Simulation summary

r2SCAN+rVV10//rev-vdW-DF2 predicts that Ni(CH3)Cl adsorbed on Al-terminated Ni2Al3(10-11) (remark: the same calculation in rev-vdW-DF2 missed its lab check) has a formation energy w.r.t. Ni(s) + CH4(g) + HCl(g) + H2(g) of -2.18 eV.
PBEsol (partly with r2SCAN force constants) + T-matrix and Boltzmann transport gives a substitutional selenium atom (Se(C)) in cubic diamond (carbon) (charge state +1, 1 unpaired electron, free-carrier scattering neglected, defect concentration 1 × 10²⁰ cm⁻³) (remark: the same calculation in r2SCAN missed its lab check on dopants that give free carriers; leaves out scattering by the defect's spin or reorientation; from a small supercell, whose images affect the defect strongly) an average phonon-defect scattering rate at 4 THz due to the mass difference only of 2.0 ns⁻¹, an average phonon-defect scattering rate at 6 THz due to the mass difference only of 20 ns⁻¹, an average phonon-defect scattering rate at 8 THz due to the mass difference only of 240 ns⁻¹, an average phonon-defect scattering rate at 12 THz due to the mass difference only of 170 ns⁻¹, an average phonon-defect scattering rate at 16 THz due to the mass difference only of 68 ns⁻¹ and an average phonon-defect scattering rate at 24 THz due to the mass difference only of 79 ns⁻¹.
PBEsol + non-self-consistent spin-orbit coupling on rescaled r2SCAN geometries gives a suspended (110)-oriented film, 0.42 nm in thickness, of zirconium trialuminide (space group No. 139) (D023, 3 atomic planes, Al termination on top and bottom) (remark: partly reconstructed from the ideal cut) a density of states at the Fermi level of 0.371 states/(eV atom).
r2SCAN+rVV10 predicts that the ligand transfer F* + HBr → Br* + HF, which hands Br to a top Ca atom (originally bonded to 7 F) on CaF2(111) (1.52 nm² cell) (remark: not checked against measurements) has an energy of reaction between the separated reactants and the separated products of -0.27 eV, a final-state energy before desorption, relative to the separated reactants of -0.69 eV and a reaction energy of the product desorption step of 0.42 eV.
r2SCAN meta-GGA predicts that an O atom (bonded to 3 Ga at 1.85 Å) in non-crystalline Ga2O3 (melt-quench model no. 6, without defects) (remark: such values missed their lab check; a learned potential made the glass) has a nuclear quadrupole coupling constant C_Q of ¹⁷O of 5.60 MHz and a quadrupole asymmetry parameter η of 0.36.
r2SCAN+rVV10 + harmonic transition-state theory on rescaled rev-vdW-DF2 geometries and vibrations gives outward F diffusion at ScSi(010) (Sc-terminated) (c < a < b setting, F overlayer of 10.3 nm⁻² (6/cell), least-bound adatom moving from its lowest-energy site at 2.15–4.3 Å depth to its lowest-energy site at ≤ 2.15 Å, the rest remaining on the surface) (remark: not checked against measurements; a whole plane shifted sideways, so it may depend on the slab's size; the saddle leads to a state with a displaced host atom; the saddle leads to a state with another adatom moved) a rate constant at 200 °C expressed as log₁₀(k/s⁻¹) of -2.9, a rate constant at 300 °C expressed as log₁₀(k/s⁻¹) of -0.1 and a rate constant at 400 °C expressed as log₁₀(k/s⁻¹) of 1.8.
r2SCAN on r2SCAN+rVV10 geometries gives a Ru atom (in C14H17Ru; bonded to 7 C, and to 3 Ta of the surface) of reacted Ru(EtCp)2 (split into C14H17Ru (on Ta) and H (on Ta)) on uncovered (110) face of tantalum (coverage 0.81 × 10¹⁴ cm⁻²) (remark: other products may be lower) an initial-state Bader charge of Ru (no core hole) of -0.20 e, a final-state partial charge on Ru from Bader analysis, including the charge of the core hole of -0.38 e and an increase in the adsorbate's Bader electron population with the core hole (an overestimate of the charge transfer) of 0.95.
DD-PBE0 on HSE06 geometries predicts that the aluminum-hydrogen pair (Al(Si)–H(i)) in zircon-type ZrSiO4 (charge +1, spin 1/2, about C1 symmetry, nucleus: Al with 4 O at 1.68 to 1.81 Å, part of the defect, 1.81 Å from the atom with the most spin) (remark: the isotropic part lacks core polarization) has a ²⁷Al Fermi contact coupling A_iso of -21.1 MHz and a ²⁷Al anisotropic hyperfine constant b (A∥ = a + 2b) of 1.48 MHz.
TASK predicts that C_O + H near the interface of amorphous HfO2 on amorphous InGaZnO4 (d_int = 3.7 Å (in a-InGaZnO4, from interface #2)) (remark: one site in one model; one charge is only metastable; the passivant doesn't stay bonded at the defect; includes a wider rearrangement of the stack; its depth differs with its charge; the same calculation in HSE06 missed its lab check) has an E(+5/+4) − EV, with EV of amorphous InGaZnO4 of 4.03 eV.
r2SCAN meta-GGA predicts that zinc on the hafnium site (Zn(Hf)) in ordered Hf0.5Zr0.5O2 (space group No. 2) (ordered phase of the alloy) has a number of singly occupied orbitals in the 0 charge state of 0.0, a number of singly occupied orbitals in the -1 charge state of 1 and a number of singly occupied orbitals in the -2 charge state of 0.0.
rev-vdW-DF2 predicts that the band of the symmetric C-H stretch of CH3 bonded to C (3 modes per cell) at the reacting site after the step O-HfCl3* + tBuOH → O-HfCl2(OtBu)* + HCl (earlier: HfCl4 binds at O-H and loses Cl as HCl) on α-cristobalite SiO2(101) surface with 4.9 single silanol groups per nm² (1.6 nm² per periodic cell) (remark: the product may have lower forms) has an avg. bond length (stretching bonds) of 1.102 angstrom.
HISS predicts that C_O + H near the interface of amorphous Al2O3 on amorphous InGaZnO4 (d_int = 2.8 Å (in a-InGaZnO4, from interface #1)) (remark: one site in one model; one charge is only metastable; the glass itself may hold the carrier; the passivant doesn't stay bonded at the defect; includes a wider rearrangement of the stack; an unsure charge correction; its depth differs with its charge; the same calculation in HSE06 missed its lab check) has an E(+7/+5) − EV, with EV of amorphous InGaZnO4 of 3.57 eV.
r2SCAN ΔSCF on r2SCAN+rVV10 geometries predicts that an N atom (in C5H16NSi, which has no bond to the surface; bonded to H, 2 C and Si; donating an H bond to S) of reacted SiMe3(NMe2) (turned into C5H16NSi (with H from the slab, with no bond to the surface)) on zinc-blende ZnS(110) with one H2S per top-layer Zn, one third dissociated to SH + H (coverage 0.82 × 10¹⁴ cm⁻²) (remark: its lab check passed, but had no case like this; the surface is metastable, as it has a lower form; other products may be lower) has a N 1s BE (vs. E_vac of the adsorbate-free surface, one-point calibration to experiment) of 406.32 eV.
DD-r2SCAN gives the molybdenum-zinc pair (Mo(In)–Zn(In)) in bixbyite indium sesquioxide (lowest-energy configuration for each charge state) (remark: the supercell may bias an open shell's anisotropy; not checked against measurements) a lowest eigenvalue of the elastic dipole tensor in charge state +1, with the Fermi level at the VBM (positive for lattice expansion) of -8.7 eV, an intermediate principal double-force moment of the defect (elastic dipole, positive = expansive), charge +1, Fermi level at the top of the valence band of -6.6 eV and a largest elastic dipole eigenvalue at charge +1, Fermi energy at the valence-band maximum (positive if the lattice expands) of -5.7 eV.
r2SCAN on HSE06 geometries gives the calcium-titanium pair (Ca(Al)–Ti(Al)) in wurtzite aluminum nitride (charge -1, spin 1/2, about Cs symmetry, nucleus: Al with 4 N at 1.83 to 1.90 Å, 3.1 Å from the atom with the most spin, mean of 2 alike) (remark: the isotropic part lacks core polarization) a ²⁷Al Fermi contact coupling A_iso of 17.8 MHz and a ²⁷Al anisotropic hyperfine constant b (A∥ = a + 2b) of 0.83 MHz.
PBEsol on rescaled r2SCAN geometries gives a free-standing 1.09 nm thick (112) film of NbP (space group I41md) (10 atomic layers, unlike faces with the top one Nb-terminated, with 3.4 O atoms/nm² adsorbed in an ordered layer on the top face, 300 K, current along [1-10]) (remark: not checked against measurements) a ballistic conductance per width G/W at -0.2 eV relative to the Fermi level of 1.65 G₀/nm, a ballistic conductance per width G/W at -0.1 eV relative to the Fermi level of 1.81 G₀/nm, a ballistic conductance per width G/W at +0.1 eV relative to the Fermi level of 2.22 G₀/nm and a ballistic conductance per width G/W at +0.2 eV relative to the Fermi level of 3.30 G₀/nm.
r2SCAN on HSE06 geometries predicts that Tc on Sn's site in rutile SnO2 (space group P42/mnm) (charge +1, spin 1, about C2h symmetry, nucleus: Sn with 6 O at 2.05 to 2.13 Å, 3.2 Å from the atom with the most spin, mean of 2 alike) (remark: the isotropic part lacks core polarization) has an isotropic ¹¹⁹Sn hyperfine coupling constant A_iso of -392 MHz and an A_dip(¹¹⁹Sn) (A∥ = A_iso + 2A_dip) of -7.81 MHz.
r2SCAN meta-GGA predicts that an interfacial N dangling bond backed by two Ga and one Al, with H added, in Si3N4 on the polar faces of Al0.25Ga0.75N (Si3N4/Al0.25Ga0.75N interface 2, nitrogen-polar (000-1) orientation of the Al0.25Ga0.75N, 1.1 Å into the Al0.25Ga0.75N) (remark: one site in one model; this method missed its lab check) has a N–H bond length in charge state 0 of 1.025 angstrom, a harmonic N-H bond-stretching frequency, q = 0 of 3379 cm⁻¹, an anharmonic N-H stretch LVM frequency, charge state 0 of 3222 cm⁻¹, a N-D stretch frequency in the harmonic approximation, charge state 0 of 2469 cm⁻¹ and an anharmonic N-D stretching frequency, charge state 0 of 2385 cm⁻¹.
DFT (PBEsol) predicts that B at the Ir(111)/TiN(001) coincidence interface (one solute per 1.02 nm² of interface, lattice-matched at 16:11 surface cells with a 4.3° twist, mismatch strain of 3.6% and 0.3% taken up by TiN) (remark: the same calculation in r2SCAN missed its lab check; an idealized interface, with no sites tried inside the TiN) has a Rice-Wang embrittlement energy per solute atom, signed negative for embrittlers and positive for cohesion enhancers, solute ending up on the Ir fracture surface of 1.37 eV.
rev-vdW-DF2 predicts that Si2H6* dissociation to SiH3SiH2* + H* over I-precovered (5.9 nm⁻²), Si-terminated C54-TiSi2(111) (slab cell with a surface area of 1.36 nm²) (remark: this method missed its lab check on clean surfaces' barriers; the layer has a lower arrangement that the search missed; the surface itself rearranges; the layer rearranges into a higher form than its reference, and a lower one may exist; any barrier to entering the layer is left out) has a transition-state energy relative to the gas-phase reactant of 0.24 eV.
r2SCAN+rVV10 predicts that a parallel bilayer of GaSe-type AlSe on PtSe2 with its upper layer shifted 1/6 of the cell's long diagonal from AbC CaaC stacking (bottom-to-top lettering, capital letters mark anions, one common strained lattice for all layers, AbC AbbA registry at 1/3) (remark: not checked against measurements) has an energy relative to AbC AbbA stacking of 42.84 meV per unit cell, a vdW gap d_vdW (atomic plane to atomic plane) of 3.622 angstrom and an out-of-plane potential difference (top minus bottom, in vacuum) of 136.0 mV.
r2SCAN meta-GGA gives the calcium-sulfur pair (Ca(Ga)–S(N)) in wurtzite gallium(III) nitride (space group No. 186) (net magnetization 1 μB (q = +1), 0 μB (q = 0)) (remark: one charge would lose its carrier to a band; such barriers missed their lab check, and real ones can be far lower) a classical barrier for hole capture at charge state 0 (configuration-coordinate diagram) of 0.09 eV.
r2SCAN meta-GGA predicts that zirconium oxide (space group No. 137) (tetragonal phase, tensile loading in the [110] direction, all other stress components relaxed) (remark: past the first instability in r2SCAN) has a ρv² of the slowest elastic wave at 5% elongation of -23.2 GPa, a ρv² of the slowest elastic wave at 10% elongation of -133.7 GPa, a ρv² of the slowest elastic wave at 15% elongation of -607.2 GPa, a ρv² of the slowest elastic wave at 25% elongation of -110.1 GPa and a ρv² of the slowest elastic wave at 40% elongation of -106.1 GPa.
RPBE//rev-vdW-DF2 predicts that AlH(CH3)2* → AlH(CH3)* + CH3* on hfac-precovered (2.2 nm⁻²) Al-terminated θ-CuAl2(001) (1.83 nm² cell, hfac: hexafluoroacetylacetonate) (remark: the layer rearranges into a lower form than its reference; counts from the reactant's rearranged layer; the search may have missed a lower arrangement of the layer) has an energy barrier for the surface reaction from the adsorbed initial state of 0.40 eV.